First-principles data

Calculations on the Bi₂Sb₂SeTe₅(010) surface in #8 (8.6 Å thick) with PBE (remark: doubtful: it includes the strain energy of another functional's geometry) yield a surface energy per unit area of 0.3 J/m^2.
With PET-OMAD-S (machine-learned potential), we obtain for the AuCuSn₂(101̄0) surface in #164 (3.7 Å thick) a surface energy per unit area of 0.7 J/m^2.
Calculations on the polar orthorhombic hafnium dioxide(100) surface in #29 (5.2 Å thick) with LDA (remark: doubtful: it includes the strain energy of another functional's geometry) yield a surface energy per unit area of 1.8 J/m^2.
Calculations on the BeTiCTe(112̄0) surface in #160 (5.0 Å thick) with PET-MAD-S 1.6 (machine-learned potential) (remark: doubtful: the cells may differ in a second way, such as a distortion that only some of them made, so their differences needn't come from the stated change) yield a surface energy per unit area of -0.2 J/m^2.
Calculations on the wurtzite indium(III) nitride(112̄0) surface in #186 (3.5 Å thick) with SevenNet-0 (machine-learned potential) yield a surface energy per unit area of 1.0 J/m^2.
Calculations on the Ag₂Ni₃Sn₂(010) surface in #8 (6.0 Å thick) with r2SCAN+rVV10 (remark: doubtful: it includes the strain energy of another functional's geometry) yield a surface energy per unit area of 1.4 J/m^2.
Calculations on the palladium diselenide(110) surface in #205 (4.4 Å thick) with PBE yield a surface energy per unit area of 0.5 J/m^2.
With LDA, we obtain for the (100) surface of TiNbO4 in Imm2 (7.8 Å film) (remark: doubtful: it includes the strain energy of another functional's geometry) a surface energy per unit area of 0.7 J/m^2.
Calculations on the CoNiSi₄(112̄0) surface in #166 (3.8 Å thick) with PET-OMat-S (machine-learned potential) yield a surface energy per unit area of 1.5 J/m^2.
Calculations on the ruthenium diselenide(100) surface in #58 (4.9 Å thick) with PBEsol (remark: doubtful: it includes the strain energy of another functional's geometry) yield a surface energy per unit area of 1.8 J/m^2.
With PET-OMat-S (machine-learned potential), we obtain for the scheelite-type yttrium vanadate(001) surface in #88 (11.1 Å thick) a surface energy per unit area of 0.6 J/m^2.
With rev-vdW-DF2, we obtain for the rock-salt zirconium mononitride(001) surface (4.6 Å thick) a surface energy per unit area of 1.8 J/m^2.